Computed values

Al4P2AsSb (Amm2, orthorhombic), -0.75% biaxial strain in the (001) plane by N12 → theoretical band gap E_g 0.34 eV
LaGaOS2 (Pca21) by SevenNet-l3i5 (machine-learned potential) → E_form -1.95 eV atom⁻¹
Ti4O (Pm-3m, cubic) by r²SCAN → mass density 4.830 g cm⁻³, average nearest-neighbor distance ⟨d_NN⟩ 2.245 Å, a 4.147 Å, mean first-shell distance at the Ti site 2.646 Å
GaAlB3N5 (R3m, rhombohedral), +0.75% biaxial strain in the (0001) plane by HSEsol → volume 7.8 A^3/atom